First-principles data

ωB97M-V//ωB97X-D3(BJ) gives the gas-phase EI fragmentation pathway BiI₃ + e⁻ → BiI₂ + I⁺ + 2e⁻ (remark: not checked against measurements) a thermochemical threshold energy at 0 K of 12.11 eV.

B3LYP-D4/C-PCM with 12 explicit outer waters predicts that [Cr(HO₂)₂(H₂O)₄]⁺(aq) (octahedral, quartet, ligand bound by 2 O, protonated at O ×2; ligand, in any protonation state: peroxide) has a mean bond length from Cr to the ligand's O of 1.940 Å, a mean bond length from Cr to water of 2.038 Å, a number of hydrogen bonds donated to the outer waters of 8 and a number of hydrogen bonds accepted from the outer waters of 5.

r²SCAN-D4//ωB97X-D3(BJ) predicts that the gas-phase dissociative ionization e⁻ + Ru(allyl)Br(CO)2 → Ru(allyl)Br(CO)⁺ + CO + 2 e⁻ (remark: not checked against measurements) has a thermochemical threshold energy at 0 K of 9.54 eV.

transition-state theory on r²SCAN+rVV10 gives the reaction SiH3CH3(g) → SiH2CH3* + H* (dissociative adsorption) at the two atoms of one dimer (bare Si and bare Si) on clean Si(001)-(2×1) surface with one P substituted just below the reaction site (lateral cell area of 2.36 nm²) (remark: this method missed its lab check on barriers) a log10 of the rate constant of crossing the barrier in s⁻¹ (from the adsorbed state, 800 °C) of 10.8 and a log10 of the rate constant of crossing the barrier in s⁻¹ (from the adsorbed state, 1000 °C) of 11.0.

DD-r²SCAN predicts that interstitial Co (Coᵢ) in GaN (gallium nitride) (net magnetization 3 μB (q = +2), 2 μB (q = +1)) (remark: such barriers missed their lab check, and real ones can be far lower) has a classical capture barrier from the configuration-coordinate curves (electron capture at charge +2) of 1.34 eV, a Marcus capture barrier (electron capture at charge +2) of 1.19 eV, a classical capture barrier from the configuration-coordinate curves (hole capture at charge +1) of 0.21 eV and a Marcus capture barrier (hole capture at charge +1) of 0.20 eV.

HSE06 hybrid DFT predicts that Ni at a substitutional site (Ni_C) in C (carbon) (Fd3̄m, cubic) (net magnetization 3 μB (q = -1), 2 μB (q = -2)) (remark: such barriers missed their lab check, and real ones can be far lower) has a Marcus capture barrier (electron capture at charge -1) of 0.22 eV.

DD-PBE0 predicts that an O₂ molecule at an interstitial site in amorphous InGaZnO with an In:Ga:Zn ratio of 10:1:1 (void-adjacent site average) (remark: a learned potential made the glass; not checked against measurements, and a related check on crystals missed) has a transition level below conduction band (0/-2) of 0.66 eV, a transition level below conduction band (0/-1) of 0.75 eV and a transition level below conduction band (-1/-2) of 0.66 eV.

PBEsol on r²SCAN+rVV10 geometries gives rock-salt MgO with 2 Be for Mg in 16 formula units (one quasi-random cell, (001) film at +2% biaxial strain, space group P1, pseudocubic axes a ≤ b) (remark: this method missed its lab check) an optical permittivity along a of 3.21, an optical permittivity along b of 3.23 and an optical permittivity along c of 3.16.